First-principles data

BLYP predicts that a 2D slab of Sb2SeTe2 has an E_vac − E_VBM of 4.68 eV.

r2SCAN meta-GGA predicts that a sheet of SnPbSSe (remark: doubtful) has an E_vac − E_VBM of 3.57 eV.

DFT-LDA gives a 2D slab of GaS (biaxially strained in plane by +2.4%) an E_vac − E_VBM of 6.17 eV.

WC gives a 2D slab of WSSe (biaxially strained in plane by +1.5%) (remark: doubtful) an E_vac − E_VBM of 5.75 eV.

HSE06 hybrid DFT predicts that a 2D slab of SnSiS2Se2 (using the SnGeS2Se2 cell parameters) (remark: doubtful) has an E_vac − E_VBM of 6.77 eV.

DFT (PBE) predicts that a 2D slab of BiSbI6 (uniaxial strain εxx = -1%, x ∥ shortest lattice vector) has an E_vac − E_VBM of 6.33 eV.

DFT (PBE) gives a 2D slab of Sn2SiS6 an E_vac − E_VBM of 6.62 eV.

WC gives a 2D slab of PtS2 an E_vac − E_VBM of 6.35 eV.

r2SCAN meta-GGA predicts that a 2D slab of PbO (using the SnO cell parameters) has an E_vac − E_VBM of 5.15 eV.

HSE06+D3(BJ) predicts that a 2D slab of ScAsSe2Te (using the ScSbSe2Te cell parameters) (remark: doubtful) has an E_vac − E_VBM of 5.11 eV.

HSE06@PBE gives a 2D slab of Sb2S3 (uniaxial strain εxx = -1.6%, x ∥ shortest lattice vector) an E_vac − E_VBM of 6.13 eV.

MS2 predicts that a 2D slab of TlGaSSe (remark: doubtful) has an E_vac − E_VBM of 5.49 eV.

HSE06@PBE predicts that a 2D slab of MoSe2 has an E_vac − E_VBM of 5.44 eV.

DFT (PBEsol) predicts that a sheet of As2STe2 (remark: doubtful) has an E_vac − E_VBM of 5.81 eV.

DFT (PBE) predicts that a 2D slab of MnBiSbTe4 has an E_vac − E_VBM of 4.57 eV.

LAK gives a sheet of MoS2 (+1% biaxial strain in its plane) an E_vac − E_VBM of 6.14 eV.

r2SCAN meta-GGA gives a sheet of GeSb2Te4 an E_vac − E_VBM of 5.06 eV.

DFT (PBEsol) predicts that a 2D slab of GeS2 (uniaxial strain εyy = +1.5%, y in-plane and ⊥ shortest lattice vector) has an E_vac − E_VBM of 5.60 eV.

DFT (PBEsol) predicts that a 2D slab of Hf2TiSe6 has an E_vac − E_VBM of 5.35 eV.

DFT (PBE) gives a 2D slab of MoO3 (uniaxial strain εyy = +1%, y in-plane and ⊥ shortest lattice vector) an E_vac − E_VBM of 8.57 eV.

optB86b-vdW gives a 2D slab of WMoTe4 (biaxially strained in plane by +0.5%) an E_vac − E_VBM of 4.98 eV.

DFT (PBEsol) predicts that a sheet of P2SeS2 (on the lattice of As2SeS2) has an E_vac − E_VBM of 6.02 eV.

DFT (PBEsol) gives a 2D slab of HfZrSe4 an E_vac − E_VBM of 5.49 eV.

DFT (PBE) gives a 2D slab of HfSSe an E_vac − E_VBM of 5.78 eV.